Calculated properties

Pt(MeCp)Me3 adsorbed on bare β-Ga2O3(010), coverage 0.73 per nm², intact by r2SCAN+rVV10 (remark: partly dissociated, with a bond stretched by over 18%; the surface is metastable, as it has a lower form) → minimum Pt-O distance between adsorbate Pt and surface O 2.23 Å, minimum C-Ga distance between adsorbate C and surface Ga 2.02 Å, largest Pt-C bond length change, adsorbed minus free molecule 1.607 Å, largest adsorption-induced change in C-C bond length -0.052 Å, largest C-H bond length change, adsorbed minus free molecule 0.016 Å